Calculated properties

According to HSE06+D3, HgCd2S3 (Cc) has a formation energy from the elements of -0.6 eV atom⁻¹. According to band alignment (HSE06, as a correction to r2SCAN+rVV10), the (0001) face of Mo2PbTl2O8 (R-3m) (remark: the crystal distorts in a learned potential) has a minimum band offset relative to GaAs (HSE06) of 0.73 eV, a hole barrier height Φh from GaAs (HSE06, most stable facet) of 0.73 eV and an electron injection barrier from GaAs at the most stable face (HSE06) of 2.00 eV. At the DFT (r2SCAN) level, the (110) face of TaYbBa2O6 (Fm-3m) shows a surface energy σ of 1.5 J/m2. According to DFT (r2SCAN), the (10-10) surface of MnZn15 (P-6m2) has a ΔE_ads of undissociated H2O at the r²SCAN level of -0.18 eV. According to DFT (r2SCAN), Ga2Ag2TeSe3 (C2) has a modulus of rigidity of 17 GPa and a Young modulus of 47 GPa. According to G0W0 with spin-orbit coupling, defect chalcopyrite zinc gallium selenide (I-4) has a theoretical band gap of 2.8 eV. As measured, ZnGa2Se4 (I-4) has a band gap of 2.2 eV (defect chalcopyrite, 298 K, approximate). According to DFT (r2SCAN), the (10-11) face of Ni2As (P-62m) (no spin) has an E_vac − EF of 4.8 eV. According to hybrid DFT (HSE06), CuSc4S2 (R-3m) has a theoretical band gap of 0.0 eV.